Computed values

rMS-RPBEl predicts that bismuth diselenide (space group C2/m, No. 12) has a calculated band gap E_g of 0.89 eV.